ScSe2, substitutional titanium impurity at the scandium site (TiSc) in a sheet, 1 of 12 replaced / r2SCAN+D3(BJ) / EA: 5.06 eV
NbS2F2 (#2), 2D slab, N = 2 layers / r2SCAN+D3(BJ)-ATM+SOC / EA: 3.81 eV
ordered InAs0.2Sb0.8(010) surface (#44), 11.4 Å slab / HSE06 / EA: 3.87 eV
CsAu2F7(001) surface (#15), 12.6 Å slab / vdW-DF3-opt1 / EA: 5.93 eV
Fr2HCl (R-3m), (11-20) surface, 14.2 Å film / GAM / EA: 1.11 eV
BaTlSb(10-10) surface (#186), 12.6 Å slab / r2SCAN+SOC / EA: 2.84 eV
SrInAlTe4(100) surface (#125), 12.4 Å slab / HSE12 / EA: 4.04 eV
BaTiV2O8(10-10) surface (#164), 4.8 Å slab / HSE06 / EA: 3.43 eV